formula	system	method	remark	result
splitting of W(CH3)2(CH)* into co-products W(CH3)2* and CH* on the (110) face of tungsten	-	optB88-vdW//rev-vdW-DF2	this method puts whole depositions too far uphill	reaction energy with each species adsorbed separately -0.44 eV
bond scission of adsorbed CH3CHOH that gives CH2CHOH* and H* on cobalt (0001)	-	rev-vdW-DF2	not checked against measurements	reaction energy with each species adsorbed separately -0.38 eV
H-passivated Si(001)-(2×1) with a single P atom in the closest equivalent top-layer position that has no bond to the reaction site	reaction H* + H* → H2(g) (recombinative desorption) at the two atoms of one dimer (Si-H and Si-H), P site unoccupied by H, 2.36 nm² periodic cell	HSE06-D3(BJ)//r2SCAN+rVV10	not checked against measurements	reaction energy to the separated products 2.18 eV; E_rxn, adsorbed final state, no desorption 2.10 eV; energy required to desorb the gaseous product 0.08 eV
bond scission of adsorbed C2H5 that gives CH3CH* and H* on molybdenum (321)	-	RPBE//rev-vdW-DF2	not checked against measurements	reaction energy with each species adsorbed separately 0.10 eV
OH-terminated amorphous Al2O3 (7.2 OH nm⁻²)	reaction [C6H5S]* + MoCl5 → Cl* + [C6H5S]MoCl4 at a full inhibitor layer of benzenethiol (bound by PhSH + OH* → C6H5S* + H2O; 2.7 per nm²), in-plane cell area 1.11 nm²	optB88-vdW//r2SCAN+rVV10	not checked against measurements; in the adsorbed product the ligand only bridges to the surface; one patch of a glass that a learned potential made; the slab has a lower form	ΔE_r for forming the adsorbed products from the non-interacting reactants -1.80 eV
Mo(CO)4(ads) → Mo(CO)3(ads) + CO(ads) on Si-terminated t-MoSi2(112)	-	rev-vdW-DF2	this method puts whole depositions too far uphill	reaction energy with each species adsorbed separately -0.26 eV
OH-terminated amorphous Ta2O5 (4.7 OH nm⁻²)	reaction [C2H5O]* + MoO2Cl2 → Cl* + [C2H5O]MoO2Cl at a full inhibitor layer of ethanol (bound by EtOH + OH* → C2H5O* + H2O; 4.7 per nm²), in-plane cell area 1.27 nm²	ωB97M-V//r2SCAN+rVV10	not checked against measurements; one patch of a glass that a learned potential made; the slab has a lower form	overall energy change of reaction from isolated reactants to isolated products 0.20 eV
the reaction CHCHC* → CCHC* + H* on Rh(111) precovered with 4.0 N per nm²	1.01 nm² cell	RPBE//rev-vdW-DF2	not checked against measurements	reaction energy with each species adsorbed separately 0.57 eV
Ir(CH2CHCH2)2* + O* → Ir(CH2CHCH2)* + CH2CH(CH2)O* step on the (211) surface of Ir	-	optB88-vdW//rev-vdW-DF2	this method puts whole depositions too far uphill	reaction energy with each species adsorbed separately 0.74 eV
bond scission of adsorbed CH3CH2CH that gives CH3CH2C* and H* on platinum (111)	-	rev-vdW-DF2	not checked against measurements	reaction energy with each species adsorbed separately -0.80 eV
the reaction H2O* → OH* + H* on Ni/Si-terminated NiSi(010) (axes b < a < c)	-	r2SCAN+rVV10//rev-vdW-DF2	not checked against measurements	reaction energy with each species adsorbed separately -1.22 eV
Ru (0001), bare	reaction nPrCOOH → C4H7O2* + H* (by C-H scission; nPrCOOH = butanoic acid), in-plane cell area 1.01 nm²	r2SCAN+rVV10	not checked against measurements	annealed-surface reaction energy, separated reactants to adsorbed products -1.86 eV
the reaction Ti(N(CH3)2)2Cl2* → Ti(N(CH3)2)2Cl* + Cl* on Al-terminated Al3Ti(110)	-	rev-vdW-DF2	this method puts whole depositions too far uphill	reaction energy with each species adsorbed separately 0.16 eV
amorphous Si3N4 film surface with NH2 and NH site densities of 4.3 and 4.3 nm⁻², respectively	reaction N-H* + Ru(EtCp)2 → N-Ru(EtCp)* + EtCpH (Ru(EtCp)2 = bis(ethylcyclopentadienyl)ruthenium) at a full inhibitor layer of HCOOH (bound by HCOOH + NH2* → CHO2* + NH3; 4.3 per nm²), less one molecule per cell,, in-plane cell area 1.16 nm²	r2SCAN+rVV10	not checked against measurements; its edge-sharing tetrahedra may be unusually reactive; one patch of a glass that a learned potential made; the separated products may be too high; the slab has a lower form	overall energy change of reaction from isolated reactants to isolated products 2.36 eV
the reaction RuO(OH)* + H* → RuO* + H2O* on Al-terminated RuAl(100)	-	RPBE//rev-vdW-DF2	this method puts whole depositions too far uphill	reaction energy with each species adsorbed separately 1.04 eV
surface step cyclo[CH(CH2CH3)CH2CH2CH2CH2]* → cyclo[C(CH2CH3)CH2CH2CH2CH2]* + H* on the Ru/Si-terminated CsCl-type RuSi(110) surface	-	optB88-vdW//rev-vdW-DF2	not checked against measurements	reaction energy with each species adsorbed separately 0.69 eV
H2O* → OH* + H* on the Si-terminated Mo5Si3(110) surface	-	rev-vdW-DF2	not checked against measurements	reaction energy with each species adsorbed separately -1.08 eV
reaction Al(EtCp)I2* → Al(EtCp)I* + I* on Al/Co-terminated CoAl(110)	-	rev-vdW-DF2	this method puts whole depositions too far uphill; a bond is so stretched that an adsorbate may be little more than its pieces	reaction energy with each species adsorbed separately -0.09 eV
Si(111) with one F on each top Si atom	etch step (*Si)2SiF2 + HF(g) → (*Si)SiF3 + *SiH (HF breaking the Si-Si back bond; once the site has reacted with 1 F2), 1.15 nm² slab cell	rev-vdW-DF2//r2SCAN+rVV10	not checked against measurements; an adsorbed atom starts beneath the surface; other bonds change too	ΔE_rxn (separated reactants → product) -1.03 eV
HfO2 (amorphous)	reaction Hf-O + H2 → Hf-H + H-O of one molecule with one Hf-O bond, single 2.35 Å bond picked for low TS energy, attacked Hf 6-fold coordinated by O, leaving O 3-fold coordinated by Hf with its other bonds at 101° and 139° to this one	PBE0-D3(BJ) on r2SCAN+rVV10 geometries	the same calculation in r2SCAN+rVV10 missed its lab check on reaction energies; a learned potential made the glass; other bonds change too; the search is unsure in glasses with a metal	ΔE_rxn (vs. free molecule + empty glass, negative = favourable) 0.26 eV
SiClCH3(ads) → CH3(ads) + SiCl(ads) on Si-terminated t-WSi2(112)	-	rev-vdW-DF2	not checked against measurements	reaction energy with each species adsorbed separately -0.12 eV
cyclo[CCHCHCHCH]* -> CHCHCHCHC* on Al/Rh-terminated RhAl(110)	-	optB88-vdW//rev-vdW-DF2	not checked against measurements	reaction energy with each species adsorbed separately 0.61 eV
reaction H2* + I* → HI* + H* on Al-terminated γ-TiAl(110)	-	RPBE//rev-vdW-DF2	not checked against measurements	reaction energy with each species adsorbed separately 0.77 eV
SiHF2* → SiF2* + H* on the Si-terminated CoSi2(111) surface	-	optB88-vdW//rev-vdW-DF2	not checked against measurements	reaction energy with each species adsorbed separately -0.05 eV
reaction Ir(Cp)* + H* → Ir* + CpH* on Si-terminated IrSi(011) (axes b < a < c)	-	optB88-vdW//rev-vdW-DF2	this method puts whole depositions too far uphill	reaction energy with each species adsorbed separately 0.76 eV
OH-terminated amorphous SiO2 (4.1 OH nm⁻²)	reaction O-H* + Mo(NtBu)2(NMe2)2 → O-Mo(NtBu)2(NMe2)* + HNMe2 (Mo(NtBu)2(NMe2)2 = bis(tert-butylimido)bis(dimethylamido)molybdenum) at a full inhibitor layer of bis(dimethylamino)dimethylsilane (bound by SiMe2(NMe2)2 + H* → SiC4H12N* + C2H7N; 2.1 per nm²), in-plane cell area 1.45 nm²	optB88-vdW//r2SCAN+rVV10	not checked against measurements; one patch of a glass that a learned potential made; the slab has a lower form	ΔE_r for forming the adsorbed products from the non-interacting reactants -0.58 eV; overall energy change of reaction from isolated reactants to isolated products 0.04 eV
reaction Al(CH3)2* → Al(CH3)* + CH3* on Al/Ni-terminated NiAl(110) precovered with 6.4 CH per nm²	slab cell with a surface area of 0.94 nm²	optB88-vdW//rev-vdW-DF2	this method puts whole depositions too far uphill; the layer rearranges into a lower form than its reference; the layer has a lower arrangement that the search missed	reaction energy with each species adsorbed separately 0.36 eV
clean Ge(001)-2×1	reaction C (adatom) + Ge (top layer) → C (top layer) + Ge (adatom) (an adatom's exchange into the top layer), 2.56 nm² cell	RPBE//r2SCAN+rVV10	not checked against measurements	reaction energy ΔE -0.97 eV
reaction Al(MeCp)I2* → Al(MeCp)I* + I* on Al/Sc-terminated Al3Sc(111)	-	r2SCAN+rVV10//rev-vdW-DF2	this method puts whole depositions too far uphill; an adsorbate has partly split	reaction energy with each species adsorbed separately -0.16 eV
a-SiCN:H (39 at.% H, Si36N22C28H54)	reaction Si-H + HBr → Si-Br + H2 of one molecule with one Si-H bond, one representative site: d(Si–H) = 1.5 Å, attacked Si neighbors 1 H + 1 N + 2 C, leaving H neighbors 1 Si	r2SCAN+rVV10	this method missed its lab check on reaction energies; the glass is a bond-switching model	overall reaction energy from the separated molecule and glass to the reacted glass and gaseous by-product (negative if exothermic) -1.03 eV
hydrogenated amorphous silicon carbide (SiC:H) with 42% H (modelled as Si40C44H60)	reaction Si-CH3 + H2 → Si-H + CH4 of one molecule with one Si-CH3 bond, mean over 3 typical bonds	PBE0-D3(BJ) on r2SCAN+rVV10 geometries	the same calculation in r2SCAN+rVV10 missed its lab check on reaction energies; the glass is a bond-switching model	overall reaction energy from the separated molecule and glass to the reacted glass and gaseous by-product (negative if exothermic) -0.20 eV
GeS2 (amorphous)	reaction Ge-S + H2O → Ge-OH + H-S of one molecule with one Ge-S bond, search over bonds of this kind, lowest result	r2SCAN on r2SCAN+rVV10 geometries	the same calculation in r2SCAN+rVV10 missed its lab check on reaction energies; a learned potential made the glass; the attacked bond doesn't fully break	ΔE_rxn (vs. free molecule + empty glass, negative = favourable) -0.65 eV